DFT results

Calculations on a free film of body-centred tetragonal (P42/mnm) GaN (bare, from a bulk-plus-surface energy balance alone) with r2SCAN on r2SCAN+rVV10 geometries (remark: the same calculation in r2SCAN+rVV10 missed its lab check; rough under about 2 nm) yield a thickness below which it is more stable than the wurtzite (P63mc) phase (at that phase's density) of 1.5 nm. With LDA on r2SCAN+rVV10 geometries, we obtain for a free film of layered hexagonal (P63/mmc) ZnO (bare, from a bulk-plus-surface energy balance alone) (remark: the same calculation in r2SCAN+rVV10 missed its lab check; rough under about 2 nm) a thickness below which it is more stable than the wurtzite (P63mc) phase (at that phase's density) of 1.2 nm.